{"compound": "Cd3Zn3S4Se2", "space_group": "P3m1", "system": "Bi incorporated on the Cd sublattice (Bi_{Cd}) (site 2 of 3), on 1 of 9 sublattice sites", "method": "MACE-MPA-0 (machine-learned potential)", "substitutional energy [eV]": 1.5}
{"compound": "Nb6BiSb", "space_group": "Pm-3", "system": "neutral Sb vacancy (V_{Sb}), 32-atom supercell, referenced to the pure elements", "method": "PET-MAD-S 1.6 (machine-learned potential)", "E_f [eV]": 4.9}
{"compound": "Ge2Si9C", "space_group": "P3m1", "system": "In incorporated on the Ge sublattice (In_{Ge}) (next to 3 C and 1 Si), on 1 of 6 sublattice sites", "method": "PBEsol", "a [Å]": 3.745, "lattice parameter c [Å]": 18.78, "average distance from the dopant site to its 4 nearest neighbors [Å]": 2.495, "ΔV_atom/V_atom [%]": 0.645}
{"compound": "TaSiC2", "space_group": "R3m", "method": "PBEsol", "a [Å]": 3.188, "lattice parameter c [Å]": 16.56}
{"compound": "TiVO4", "space_group": "Cmmm", "system": "(010) surface, 13.0 Å film", "method": "AM05", "magnetic moment [Bohr magnetons per atom]": 0.2}
{"compound": "anti-CdCl2-type Cs2O", "space_group": "R-3m", "system": "(11-20) surface, 8.3 Å film", "method": "r²SCAN+D4", "E_vac − E_CBM [eV]": 1.0, "observed": "Cs2O (R-3m): electron affinity = 0.6 eV (approximate)"}
{"compound": "Hf2CSn MAX phase", "method": "LDA", "density of states within about 0.4 eV of the Fermi energy [states/eV per atom]": 0.348}
{"compound": "TaMoS4", "space_group": "P-6m2", "system": "neutral Mo on the S site (Mo_{S}) (next to 3 Mo), 24-atom supercell, referenced to the pure elements", "method": "rev-vdW-DF2", "E_f [eV]": 3.9}